First-principles data

formula; case; method; remark; result
tetragonal (P42/nmc) ZrO2 with Al on 3.12% of the cation sites and Cl on 1.56% of the anion sites; stress-free, one quasi-random Zr31AlO63Cl cell; HSE06 on r2SCAN+rVV10 geometries; not checked against measurements; computed band gap (counting any defect levels) 5.52 eV
3.12 cat.% La + 3.12 cat.% Gd co-doped tetragonal Hf₀.₅Zr₀.₅O₂ (P42/nmc) with compensating O vacancies on 1.56% of O sites; stress-free, Hf₁₅Zr₁₅LaGdO₆₃ SQS supercell, one configuration; HSE06 on r2SCAN+rVV10 geometries; "not checked against measurements; the tetragonal cell is distorted, and is tetragonal only on average; 4f levels left out"; computed band gap (counting any defect levels) 5.59 eV
bilayer of GaSe-type GaInS2 (S-In-Ga-S from the bottom) on SnS2 in AbC BaaB stacking; anion positions in capital letters, lowest plane first, strained to remove the lattice mismatch; HSE06 on r2SCAN+rVV10 geometries; not checked against measurements; computed band gap 2.05 eV
ZrO₂, polar orthorhombic phase (Pca21); (011) orientation, +3% biaxial strain, uniform P reversal, polar ↔ spacer layer exchange; HSE06 on r2SCAN+rVV10 geometries; -; computed band gap (at the transition state) 5.78 eV
5-layer stack of InSe in AbbA BccB CaaC BccB AbbA stacking; atomic planes listed from the bottom, A/B/C for anions and a/b/c for cations; optB86b-vdW; not checked against measurements; computed band gap 0.59 eV
P21/c monoclinic phase of ZrO₂ with Tb dopants at 18.8% of cation sites and charge-neutralizing O vacancies at 4.69% of sites; stress-free, Zr₂₆Tb₆O₆₁ SQS supercell, one configuration; HSE06; "not checked against measurements; 4f levels left out"; computed band gap (counting any defect levels) 5.24 eV
rock salt AlN with Ga on 16.7% of the cation sites and Lu on 16.7% of the cation sites; stress-free, one quasi-random Al32Ga8Lu8N48 cell; r2SCAN+rVV10; the same calculation in HSE06 missed its lab check; computed band gap (counting any defect levels) 3.14 eV
planar-constrained hexagonal h-AlN with 12.5% of the cations replaced by Li and 12.5% by V; stress-free, Al₃₆Li₆V₆N₄₈ SQS supercell, one configuration; HSE06 on r2SCAN+rVV10 geometries; "this method missed its lab check; a structure wasn't relaxed in its final electronic state; a structure has almost no gap, so the k-mesh may be too coarse"; computed band gap (counting any defect levels) 0.61 eV
BaTiO₃-based perovskite alloy with 2 La on the Ba sublattice and 2 Sc on the Ti sublattice per 8 formula units; single stress-free SQS cell, Cm; DD-PBE0 on r2SCAN+rVV10 geometries; not checked against measurements; computed band gap 3.95 eV
Be-Zr codoped zincblende GaN with 4.17% and 4.17% of the cations replaced, respectively; stress-free, Ga₄₄Be₂Zr₂N₄₈ SQS supercell, one configuration; r2SCAN+rVV10; the same calculation in HSE06 missed its lab check; computed band gap (counting any defect levels) 2.22 eV
In₂Te₃ monolayer (α-In₂Se₃ prototype); relaxed from a polar start, tetrahedral metal below and octahedral metal above; r2SCAN; not checked against measurements; computed band gap 1.00 eV
B-Y codoped zincblende AlN with 4.17% and 4.17% of the cations replaced, respectively; stress-free, Al₄₄B₂Y₂N₄₈ SQS supercell, one configuration; r2SCAN; the same calculation in HSE06 missed its lab check; computed band gap (counting any defect levels) 3.52 eV
planar-constrained hexagonal h-GaN with 8.33% of the cations replaced by Li and 16.7% by Hf; stress-free, Ga₃₆Hf₈Li₄N₄₈ SQS supercell, one configuration; r2SCAN+rVV10; the same calculation in HSE06 missed its lab check; computed band gap (counting any defect levels) 1.37 eV
Ca/Ti co-doped rocksalt Al₀.₆₇Sc₀.₃₃N with 4.17% Ca and 4.17% Ti on the cation sites; stress-free, Al₂₈Sc₁₆Ti₂Ca₂N₄₈ SQS supercell, one configuration; HSE06 on r2SCAN+rVV10 geometries; this method missed its lab check; computed band gap (counting any defect levels) 2.02 eV
ZrO₂ (polar orthorhombic, Pca2_1) co-doped with Al on 6.25% and Si on 3.12% of cation sites, with charge-compensating vacancies on 1.56% of the O sublattice; zero pressure, single Zr₂₉Al₂SiO₆₃ SQS realization, uniform (no nucleation or domain walls) switching via Pbcm with through-plane O displacement past the cations; HSE06 on r2SCAN+rVV10 geometries; the polar phase is strongly distorted; computed band gap (at the transition state) 5.10 eV
an antiparallel bilayer of CdI2-type ZnBr2 on HfSe2 in AbC BaC stacking; sites lettered from the bottom, anions in capitals, strained to a common lattice; optB86b-vdW; not checked against measurements; computed band gap 0.49 eV
Ga+V co-substituted ZrO₂ with the tetragonal P42/nmc structure (cation-site fractions: 3.12% Ga, 3.12% V); stress-free, Zr₃₀GaVO₆₄ SQS supercell, one configuration; HSE06; not checked against measurements; computed band gap (counting any defect levels) 4.19 eV
a bilayer of SnSSe (S-Sn-Se from the bottom) on ZrSe2 in AbC AcB stacking; sites lettered from the bottom, anions in capitals, strained to a common lattice; HSE06 on r2SCAN+rVV10 geometries; not checked against measurements; computed band gap 0.88 eV
perovskite BaTiO3 with 6 Ca for Ba and 6 Hf for Ti in 8 formula units; one quasi-random cell, stress-free, space group Cc; PBEsol; not checked against measurements; computed band gap 3.25 eV
monoclinic (P21/c) ZrO2 with Al on 12.5% of the cation sites and compensating vacancies on 3.12% of the O sites, with the dopants filling adjacent cation planes in turn, normal to the polar phase's a axis; stress-free, Zr28Al4O62 cell; HSE06 on r2SCAN+rVV10 geometries; not checked against measurements; computed band gap (counting any defect levels) 5.17 eV
polar orthorhombic (Pca21) Hf0.5Zr0.5O2 with Sn on 6.25% of the cation sites; (001) film at +2% biaxial strain, one quasi-random Hf15Zr15Sn2O64 cell, uniform polarization reversal through the tetragonal structure; HSE06 on r2SCAN+rVV10 geometries; the tetragonal structure is no minimum here, so the path may pass by others; computed band gap (at the transition state) 5.73 eV
bilayer of H-WSeTe (Se-W-Te from the bottom) in AbA CaC stacking; atomic planes listed from the bottom, A/B/C for anions and a/b/c for cations; HSE06 on r2SCAN+rVV10 geometries; not checked against measurements; computed band gap 1.06 eV
bilayer of boron phosphide on MoSSe (Se-Mo-S from the bottom) in AbA Ba stacking; anion positions in capital letters, lowest plane first, strained to remove the lattice mismatch; HSE06 on r2SCAN+rVV10 geometries; not checked against measurements; computed band gap 1.28 eV
perovskite BaZrO₃:Si (1 Si_Zr per 8 f.u.); Cm structure under zero stress; DD-PBE0 on r2SCAN+rVV10 geometries; "not checked against measurements; its symmetry isn't settled"; computed band gap 5.00 eV
polar Pca2₁ ZrO₂ containing Ga on 12.5% of cation sites together with compensating O-site vacancies on 3.12% of O sites; lattice-matched to the polar phase's (001) plane under 0% biaxial strain, own minimum-energy orientation, cation disorder from a single Zr₂₈Ga₄O₆₂ SQS; r2SCAN; "not checked against measurements; the best-oriented polar phase is strongly distorted"; computed band gap (counting any defect levels) 4.29 eV
polar o-Hf₀.₅Zr₀.₅O₂ co-doped with cation-site La (6.25%) and anion-site Cl (3.12%); stress-free, Hf₁₅Zr₁₅La₂O₆₂Cl₂ SQS supercell, one configuration; HSE06 on r2SCAN+rVV10 geometries; not checked against measurements; computed band gap (counting any defect levels) 5.37 eV
planar-constrained hexagonal h-AlN with 16.7% of the cations replaced by Ca and 16.7% by Ge; stress-free, Al₃₂Ca₈Ge₈N₄₈ SQS supercell, one configuration; PBEsol; the same calculation in HSE06 missed its lab check; computed band gap (counting any defect levels) 1.18 eV
polar Pca2₁ ZrO₂ containing Nd on 6.25% of cation sites together with compensating O-site vacancies on 1.56% of O sites; (001)-oriented film at -2% epitaxial strain, biaxial, one Zr₃₀Nd₂O₆₃ special quasirandom structure, uniform switching through the t-phase; HSE06 on r2SCAN+rVV10 geometries; 4f levels left out; computed band gap (at the transition state) 4.96 eV
an NbOI2-type monolayer of NbOCl2; at -2% biaxial strain, relaxed from a polar start; HSE06 on r2SCAN+rVV10 geometries; "not checked against measurements; it has no polar well"; computed band gap 1.78 eV
polar Pca2₁ Hf₀.₅Zr₀.₅O₂ containing Y on 12.5% of cation sites together with compensating O-site vacancies on 3.12% of O sites; lattice-matched to the polar phase's (001) plane under +2% biaxial strain, own minimum-energy orientation, cation disorder from a single Hf₁₄Zr₁₄Y₄O₆₂ SQS; PBEsol; not checked against measurements; computed band gap (counting any defect levels) 3.74 eV
Janus MoSSe homobilayer with atomic sequence Se-Mo-S-S-Mo-Se and stacking sequence AbA BcB from bottom to top; P⊥ = 1 GPa, sites bottom → top, anions uppercase; HSE06 on r2SCAN+rVV10 geometries; not checked against measurements; computed band gap 1.30 eV
perovskite BaZrO₃ with 1 Mg and 2 Ta both substituting for Zr per 8 formula units; lowest-energy configuration in the search, zero-stress geometry, symmetry P4/m; LDA; not checked against measurements; computed band gap 2.94 eV